Q: What does DFT-LDA give for the (010) Ga3AlN2P2 surface (space group Cm) (slab thickness = 5.3 Å)?
A: The calculated smallest direct gap is 0.844 eV.

Q: What does r2SCAN+rVV10 give for an ultrathin sheet of alpha-SnO (space group P4/nmm) (2-layer)?
A: The calculated smallest direct gap is 2.519 eV.
When bulk SnO (P4/nmm) is measured, the smallest direct gap is 2.27 eV.

Task: estimate the PBE0@PBE result for the (100) PbSbS2Br surface (space group C2/m) (slab thickness = 6.8 Å).
Answer: calculated smallest direct gap 2.087 eV

Q: What does HSE06@PBE give for the (100) surface of Mg2SnSiN4 (space group I-4) (4.7 Å film)?
A: The calculated smallest direct gap is 1.738 eV.